First-principles data

Task: estimate the GGA-PBEsol result for Hf substituting for Lu in Lu4NiGa12 in Im-3m (1 in 8).
Answer: density of states within about 0.4 eV of the Fermi energy 0.285 states/eV per atom

Q: What does DD-RSH-CAM give for wurtzite BeSe in P63mc?
A: The computed band gap is 4.55 eV.
Experimentally, BeSe (F-43m) has a band gap of 4.2 eV.